Within MACE-MPA-0 (machine-learned potential), triclinic ZnTaVO$_6$ in P1 is found to have a volume of 15.7 Å³/atom.
Within PET-MAD-S 1.6 (machine-learned potential), rhombohedral Ra$_4$As$_3$PH$_4$ in R3m is found to have a ΔE$_f$ of -0.73 eV per atom.